Computed values

*CHC(O)CC(C)O → *CC(O)CC(C)O + *H over Mo(321)
functional: rev-vdW-DF2
C–H distance in the transition state, breaking bond: 1.64 Å
imaginary frequency of the transition state (magnitude, rigid slab): 1068 cm⁻¹
net QTAIM charge on the adsorbate in the transition state: -3.55 e
ΔZPE‡ (forward): -0.18 eV

surface reaction CH2(ads) + O(ads) → CH(ads) + OH(ads) on Ru(10-11)
functional: rev-vdW-DF2
C–H distance in the transition state, breaking bond: 1.35 Å
transition-state H–O distance for the bond being formed: 1.39 Å
imaginary frequency of the transition state (magnitude, rigid slab): 1346 cm⁻¹
net QTAIM charge on the adsorbate in the transition state: -1.13 e
ΔZPE‡ (forward): -0.12 eV

the reaction Rh(hfac)(CO)2* → Rh(CF3C(O)CC(CF3)O)(CO)2* + H* on Rh(211), hfac: hexafluoroacetylacetonate
functional: rev-vdW-DF2
C–H distance in the transition state, breaking bond: 1.71 Å
imaginary frequency of the transition state (magnitude, rigid slab): 825 cm⁻¹
net QTAIM charge on the adsorbate in the transition state: -0.84 e
ΔZPE‡ (forward): -0.17 eV

cyclo[CH2CH2CHCHCH2CHCHCH]* + * → cyclo[CCH2CH2CHCHCHCH2CH]* + H* on IrAl(110) (Al/Ir-terminated)
functional: rev-vdW-DF2
C–H distance in the transition state, breaking bond: 1.52 Å
imaginary frequency of the transition state (magnitude, rigid slab): 870 cm⁻¹
net QTAIM charge on the adsorbate in the transition state: -0.77 e
ΔZPE‡ (forward): -0.20 eV